First-principles data

crystal & system & theory & remark & change in oxygen K-edge X-ray absorption onset energy from that of the same atom without the defect [eV] & shift in the center of gravity of the O K-edge absorption relative to the same atom without the defect [eV] \\
\hline
amorphous oxide of In and Zn in the atomic ratio 1:5 & O atom (neighbours Zn at 1.95 Å (which has 4 O), Zn at 2.04 Å (5 O), Zn at 2.05 Å (4 O), Zn at 2.11 Å (4 O); 1.92 Å from the defect) at an O vacancy (charge +2; the missing O was bonded to 4 Zn; nearest metals Zn at 1.9 Å, Zn at 2.0 Å, Zn at 2.1 Å, Zn at 2.5 Å and Zn at 2.9 Å) & LAK with a full core hole on r²SCAN geometries & such values missed their lab check; a learned potential made the glass & 0.17 & -0.26 \\
amorphous oxide of In and Ga in the atomic ratio 2:1 & O atom (neighbours Ga at 2.03 Å (which has 5 O), In at 2.08 Å (4 O), In at 2.14 Å (6 O); 2.39 Å from the defect) at an O vacancy (charge +2; the missing O was bonded to 4 In; nearest metals In at 2.2 Å, In at 2.4 Å, In at 2.6 Å, In at 2.7 Å and In at 3.5 Å) & LAK with a full core hole on r²SCAN geometries & such values missed their lab check; a learned potential made the glass & -0.59 & -0.37 \\
a-InGaZnO$_{4}$ (low density, 4.75 g/cc) & O atom (of a hydroxyl; neighbours Ga at 1.94 Å (which has 4 O), Zn at 2.19 Å (4 O), Zn at 2.21 Å (4 O); H at 0.989 Å; 0.99 Å from the defect) at interstitial H (charge +1; as a hydroxyl; nearest metals Ga at 2.4 Å, Ga at 2.6 Å, Zn at 2.7 Å, Zn at 2.9 Å and In at 3.2 Å) & r²SCAN with a full core hole & such values missed their lab check; a learned potential made the glass & 2.13 & 0.73 \\
amorphous In-Ga-Zn oxide (In:Ga:Zn = 2:3:1) & O atom (neighbours Ga at 1.87 Å (which has 4 O), In at 2.15 Å (5 O), In at 2.18 Å (6 O); 2.6 Å from the defect) at an O vacancy (charge +2; the missing O was bonded to 1 In and 2 Ga; nearest metals Ga at 2.2 Å, In at 2.3 Å, Ga at 2.4 Å, Ga at 3.4 Å and Zn at 3.5 Å) & LAK with a full core hole on r²SCAN geometries & such values missed their lab check; a learned potential made the glass & 0.03 & -0.31 \\